Computed values

MACE-MPA-0 (machine-learned potential) predicts that Fe5S4 [I4/m] has an atomic volume of 13.0 Å³/atom.

PET-MAD-S 1.6 (machine-learned potential) predicts that MgPd4Sc2Sn [R-3m] has an atomic volume of 17.2 Å³/atom.

r²SCAN+D3(BJ) predicts that InGaTeS [Pm] has an atomic volume of 28.4 Å³/atom.

MACE-MPA-0 (machine-learned potential) predicts that In2Mn2Nb3Ta [I4/mmm] has an atomic volume of 17.3 Å³/atom.

r2SCAN gives Au4Nb3Ta2Zr [Amm2] an atomic volume of 18.1 Å³/atom.

MS2 gives Cd3HgSe2S2 [Amm2] an atomic volume of 27.2 Å³/atom.

r2SCAN predicts that As4Sc3Y [Cmmm] has an atomic volume of 21.6 Å³/atom.

r²SCAN+D3(BJ) predicts that Se2Te [C2/m] has an atomic volume of 28.2 Å³/atom.